Computed values

wurtzite-derived zinc titanium nitride, mobile holes (h⁺) by HSE06 + SOC => Seebeck coefficient at 900 K and a carrier concentration of 1e+18 cm⁻³ 814 μV/K, Seebeck coefficient at 900 K and a carrier concentration of 1e+19 cm⁻³ 616 μV/K, Seebeck coefficient at 900 K and a carrier concentration of 1e+20 cm⁻³ 418 μV/K, Seebeck coefficient at 900 K and a carrier concentration of 1e+21 cm⁻³ 224 μV/K
IrBi2 intermetallic (space group P2_1/c), mobile electrons by r2SCAN + SOC (remark: The undoped crystal's own electrons and holes change the coefficient by 10 μV/K or more up to 10¹⁹ per cm³ at 300 K, up to 10²⁰ at 600 K and up to 10²⁰ at 900 K, and the second set's often at heavier doping and lower temperature too. Those values, of which some even have their sign reversed, hang on the overlap, and on giving electrons and holes the same relaxation time. HSE06 gives these bands a gap of 0.07 eV) => Seebeck coefficient at 900 K and a carrier concentration of 1e+18 cm⁻³ -10 μV/K, Seebeck coefficient at 900 K and a carrier concentration of 1e+19 cm⁻³ -16 μV/K, Seebeck coefficient at 900 K and a carrier concentration of 1e+20 cm⁻³ -77 μV/K, Seebeck coefficient at 900 K and a carrier concentration of 1e+21 cm⁻³ -118 μV/K